Computed values

According to DD-PBE0 on HSE06 geometries, a Li dopant on a Zn site neighboring a N dopant on an O site in IGZO (P2/m) (Ga and Zn ordered in rows, charge +3, spin 1/2, on the O site with 2 Ga and 2 Zn at a mean 1.99 Å, about C1 symmetry, nucleus: O with 1 N at 1.38 Å and 2 Ga at 2.00 to 2.11 Å, 1.38 Å from the atom with the most spin) has an isotropic part of the ¹⁷O hyperfine tensor of -11.6 MHz, a ¹⁷O dipolar hyperfine coupling T (A∥ = a_iso + 2T) of -20.1 MHz, a ¹⁷O NQCC of -12.1 MHz and a Voronoi spin population of the atom of 0.102 electrons.

According to LAK on r2SCAN geometries, an O atom (bonded to 2 Ga and 1 Zn; 3.41 Å from the defect) at an O vacancy (charge +2; the missing O was bonded to 1 In, 2 Ga and 1 Zn; nearest metals Ga at 1.9 Å, Ga at 2.2 Å, Zn at 2.3 Å, In at 2.7 Å and Ga at 3.0 Å) in amorphous In-Ga-Zn oxide (In:Ga:Zn = 2:3:1) (remark: such values missed their lab check; a learned potential made the glass) has an oxygen-17 quadrupolar coupling C_Q of 4.19 MHz.

At the r2SCAN with a full core hole level, an O atom (neighbours Zn at 1.88 Å (which has 4 O), Zn at 1.95 Å (4 O), In at 2.12 Å (5 O)) in In-Ga-Zn oxide (amorphous, 1:3:2 metal atomic ratio) (defect-free, quenched sample 2, 1 eV broadening, energy scale calibrated to ZnO's measured peak) (remark: not checked against measurements; a learned potential made the glass) shows an O K-edge σ_abs at peak 1 of 5 of 0.80 Mb, an O K-edge absorption cross section at the 2nd of 5 peaks of 0.62 Mb, a photoabsorption cross-section σ at the 3rd of 5 O K-edge peaks of 0.75 Mb, a photoabsorption cross-section σ at O K-edge peak 4 of 5 of 0.71 Mb and a photoabsorption cross-section σ at O K-edge peak 5 of 5 of 0.46 Mb.

According to r2SCAN+rVV10//rev-vdW-DF2, SiF₄ adsorbed on the Co/Si termination of CoSi(100) (remark: the same calculation in rev-vdW-DF2 missed its lab check; the slab's lower magnetic state isn't used) has a chemisorption or physisorption energy (negative if bound) of -0.33 eV and a reaction energy to form it from the gases HF, SiH₄ and H₂ of -5.86 eV.

According to HSE, a Ni dopant on a Si site in zinc-blende silicon carbide (in its lowest form at each charge) (remark: not checked against measurements) has an ε(+1/0) − E_VBM at ΔV/V = -1.5% (hydrostatic) of 0.539 eV, an ε(+1/0) − E_VBM at ΔV/V = +1.5% (hydrostatic) of 0.488 eV, a charge transition level ε(+1/0) relative to the VBM at -2% biaxial strain in the (001) plane, most favorable defect orientation of 0.562 eV and a charge transition level ε(+1/0) relative to the VBM at +2% biaxial strain in the (001) plane, most favorable defect orientation of 0.266 eV.

According to r2SCAN-D4//ωB97X-D3(BJ), gaseous MoF3⁻ (quintet, anion of: molybdenum trifluoride) (remark: the singlet is spin-contaminated, so the true gap may differ much; a ground state's spin is unsure) has a quintet-to-singlet electronic energy change of 0.52 eV.

At the optB88-vdW//rev-vdW-DF2 level, RuH₂(PF₃)₄(a) → RuH₂(PF₃)₃(a) + PF₃(a) on Ru(0001) precovered with 5.7 × 10¹⁴ CO/cm² (1.59 nm² cell) (remark: this method puts whole depositions too far uphill; it may split as it lands) shows a ΔrE for separately adsorbed species of -1.69 eV.

According to HSE06 ΔSCF on r2SCAN+rVV10 geometries, an F atom (in F4S, which has no bond to the surface; bonded to S; accepting an H bond from O; one of 2 alike) of reacted SF6 (split into F4S (with no bond to the surface) and 2 × F (on Si)) on Si(100)(2×1) with 0.5 ML OH and 0.5 ML H paired on each dimer, with OH confined to one side of the row (coverage 0.85 per nm²) (remark: not checked against measurements; other products may be lower) has a F 1s XPS chemical shift referenced to the F atom bonded to S in the free SF₆ molecule of -5.07 eV.

At the r2SCAN+rVV10 level, a short-circuited Pt(001)/PbTiO₃(001)/Pt(001) capacitor with a tetragonal P4mm film (17 cation planes thick, ending in PbO, fcc Pt strained to fit the film, abrupt single-domain model, at the interface that the polarization points away from) (remark: not checked against measurements) shows a density of atomic contacts across the interface between film-side O and electrode-side Pt of 6.6 per nm², a shortest O(film)–Pt(electrode) distance of 1.98 Å, an avg. contact length, film O to electrode Pt of 1.98 Å, a density of atomic contacts across the interface between film-side Pb and electrode-side Pt of 6.6 per nm², a shortest Pb(film)–Pt(electrode) distance of 2.75 Å and an avg. contact length, film Pb to electrode Pt of 2.75 Å.

At the r2SCAN+rVV10 level, Sc-doped rocksalt GaN with 50% of the cation sites substituted (stress-free, one quasi-random Ga24Sc24N48 cell) (remark: the same calculation in HSE06 missed its lab check) shows a calculated band-gap energy (counting any defect levels) of 1.73 eV.

At the HSE06 (relaxed in HSE06) level, N-doped amorphous Ga-Zn-O (one N_O, Ga:Zn = 1:2) (at an O site originally bonded to Ga at 1.82 Å, Zn at 1.92 Å, Zn at 1.99 Å) (remark: a learned potential made the glass; not checked against measurements, and a related check on crystals missed; one site in one model) shows an incorporation energy of ½N₂ into the O vacancy (initial charge 0, final charge -1, Fermi energy at the CBM, negative if exothermic) of -0.18 eV and an incorporation energy of ½N₂ into the O vacancy (initial charge +2, final charge -1, Fermi energy at the CBM, negative if exothermic) of -1.56 eV.

At the optB88-vdW//r2SCAN+rVV10 level, the reaction Ru(tmm)(CO)3 → Ru(tmm)(CO)2* + CO (Ru(tmm)(CO)3 = tricarbonyl(trimethylenemethane)ruthenium) at a full inhibitor layer of ethanol (bound by EtOH + OH* → C2H5O* + H2O; 4.7 per nm²), less one molecule per cell, on amorphous Ta₂O₅ surface with an OH density of 4.7 nm⁻² (1.27 nm² cell) (remark: not checked against measurements; one patch of a glass that a learned potential made; the slab has a lower form) shows a reaction energy with the products still adsorbed, referenced to the separated reactants of 1.05 eV and a reaction energy from the separated reactants to the separated products of 1.19 eV.

According to HSE, O vacancy in amorphous Ga–Zn–O with a cation ratio Ga:Zn of 1:5 (mean over 7 sites with 1 Ga + 3 Zn around the O site) (remark: a learned potential made the glass; not checked against measurements; the RPA puts such levels lower in energy) has a (2+/0) charge transition level below the CBM of 0.30 eV, a position of the +2/0 charge-state transition below the conduction band bottom, once each charge state has taken any downhill hop of 0.21 eV and a +2/0 transition level below the conduction band, with both charges kept at one site of 0.46 eV.

According to ωB97M-V/SMD//B3LYP-D4 with no outer waters, the aqueous conversion of [In(C2H3O2)2(H2O)4]⁺ (octahedral, singlet, ligand bound by 2 carboxyl O) to [In(C2H3O2)2(H2O)3]⁺ (pentagonal bipyramidal, singlet, ligand bound by 4 carboxyl O) (balanced by liquid water; ligand, in any protonation state: acetate) (remark: not checked against measurements) has a standard-state Gibbs free energy change (25 °C) of -16.8 kJ/mol.

At the r2SCAN+rVV10 level, w-GaN:Gd with Gd at 33.3% of cation sites ((0001) film at -1% biaxial strain, one quasi-random Ga32Gd16N48 cell) (remark: this method missed its lab check) shows a high-frequency relative permittivity ε∞ perpendicular to c of 6.24 and an ε∞ (E ∥ c) of 6.29.

According to r²SCAN, N on O's site in amorphous In-Ga-Zn oxide (In:Ga:Zn = 10:1:1) (at an O site originally bonded to In at 2.07 Å, In at 2.10 Å, In at 2.16 Å, Fermi level at the conduction band minimum, against ½N2 and ½O2) (remark: a learned potential made the glass; not checked against measurements, and a related check on crystals missed; one site in one model) has a formation energy of the defect in the +1 charge state of 5.20 eV.